At the DFT-PBEsol level, cubic Laves phase Be2Ta shows a crystal density of 9.732 g/cm^3, an average nearest-neighbor distance of 2.421 angstrom, a cell length a of 6.476 angstrom and an average distance from the Be site to its 6 nearest neighbors of 2.290 angstrom. In experiments on Be2Ta (Fd-3m), the density is 8.95 g/cm³ and a = 6.51 Å (MgCu2 type). According to DFT (r2SCAN), SnZnCu2S4 (space group Aem2) has a crystal density of 4.550 g/cm^3, an average nearest-neighbor distance of 2.296 angstrom, a cell length a of 7.684 angstrom, a lattice constant b of 7.745 angstrom and a cell parameter along the c axis of 10.78 angstrom. In experiments on SnZnCu2S4 (tetragonal), the density is 4.49 g/cm³ (directly measured). According to hybrid DFT (HSE06), BeZn7Se7Te (space group P3m1) has a crystal density of 5.157 g/cm^3, an average nearest-neighbor distance of 2.437 angstrom, a cell length a of 4.016 angstrom, a cell parameter along the c axis of 26.44 angstrom and an average distance from the Be site to its 4 nearest neighbors of 2.363 angstrom. According to DFT-PBEsol, CoMn4Nb (space group F-43m) has a crystal density of 8.829 g/cm^3, an average nearest-neighbor distance of 2.416 angstrom, a cell length a of 6.539 angstrom and an average distance from the Mn site to its 6 nearest neighbors of 2.312 angstrom. At the DFT (r2SCAN) level, Au2InBi3 (space group P4/mmm) shows a crystal density of 12.17 g/cm^3, an average nearest-neighbor distance of 3.175 angstrom, a cell length a of 3.488 angstrom, a cell parameter along the c axis of 12.73 angstrom and an average distance from the Au site to its 14 nearest neighbors of 3.383 angstrom. At the r²SCAN+rVV10 level, Sn2PtPdS6 (space group Cm) shows a crystal density of 5.189 g/cm^3, an average nearest-neighbor distance of 2.365 angstrom, a cell length a of 14.82 angstrom, a lattice constant b of 3.592 angstrom, a cell parameter along the c axis of 9.301 angstrom and an angle between the a and c axes of the conventional cell of 109.0 degrees. According to DFT (r2SCAN), Al5Hf3 (space group Pmmm) has a crystal density of 7.831 g/cm^3, an average nearest-neighbor distance of 2.850 angstrom, a cell length a of 4.033 angstrom, a lattice constant b of 4.164 angstrom, a cell parameter along the c axis of 8.464 angstrom and an average distance from the Al site to its 12 nearest neighbors of 2.926 angstrom. At the hybrid DFT (HSE06) level, SnPb3SeSTe2 (space group Pm) (Pm ordered phase, 20% dissimilar pairs) shows a crystal density of 7.463 g/cm^3, an average nearest-neighbor distance of 2.967 angstrom, a cell length a of 7.655 angstrom, a lattice constant b of 4.416 angstrom, a cell parameter along the c axis of 14.75 angstrom and an angle between the a and c axes of the conventional cell of 99.06 degrees. According to DFT (r2SCAN), ScNb2Mg2 (space group I4/mmm) has a crystal density of 4.644 g/cm^3, an average nearest-neighbor distance of 2.883 angstrom, a cell length a of 2.883 angstrom, a cell parameter along the c axis of 24.04 angstrom and an average distance from the Nb site to its 12 nearest neighbors of 3.047 angstrom. At the rev-vdW-DF2 level, Mn2TiSe6 (space group P-3m1) shows a crystal density of 5.711 g/cm^3, an average nearest-neighbor distance of 2.492 angstrom, a cell length a of 3.499 angstrom, a cell parameter along the c axis of 17.32 angstrom and an average distance from the Se site to its 3 nearest neighbors of 2.492 angstrom. At the r²SCAN+rVV10 level, ReTi2S3Se3 (space group Cm) shows a crystal density of 5.677 g/cm^3, an average nearest-neighbor distance of 2.449 angstrom, a cell length a of 12.72 angstrom, a lattice constant b of 3.299 angstrom, a cell parameter along the c axis of 9.956 angstrom and an angle between the a and c axes of the conventional cell of 120.5 degrees. At the DFT (r2SCAN) level, V2Si5C7 (space group R3m) shows a crystal density of 3.611 g/cm^3, an average nearest-neighbor distance of 1.895 angstrom, a cell length a of 3.095 angstrom, a cell parameter along the c axis of 54.27 angstrom and an average distance from the V site to its 4 nearest neighbors of 1.962 angstrom. According to DFT (r2SCAN), LuY3S4Te2 (space group P-1) (P-1 ordered phase, 43% dissimilar pairs) has a crystal density of 4.601 g/cm^3, an average nearest-neighbor distance of 2.768 angstrom, a cell length a of 7.504 angstrom, a lattice constant b of 8.340 angstrom and a cell parameter along the c axis of 10.64 angstrom. At the DFT-PBEsol level, TiNa2F6 (space group P-31m) shows a crystal density of 2.959 g/cm^3, an average nearest-neighbor distance of 1.974 angstrom, a cell length a of 5.398 angstrom, a cell parameter along the c axis of 4.622 angstrom and an average distance from the Ti site to its 6 nearest neighbors of 1.881 angstrom. Measurements on TiNa2F6 (hexagonal, P-3m1) find a density of 2.78 g/cm³. According to DFT (r2SCAN), Ga2Nb5C3 (space group R-3m) has a crystal density of 7.712 g/cm^3, an average nearest-neighbor distance of 2.317 angstrom, a cell length a of 3.129 angstrom, a cell parameter along the c axis of 48.76 angstrom and a Nb-site bond distance averaged over the first neighbor shell of 2.201 angstrom. At the DFT (r2SCAN) level, AgCo3Al4 (space group P4/mmm) shows a crystal density of 6.533 g/cm^3, an average nearest-neighbor distance of 2.484 angstrom, a cell length a of 2.809 angstrom, a cell parameter along the c axis of 12.65 angstrom and an average distance from the Ag site to its 14 nearest neighbors of 2.924 angstrom.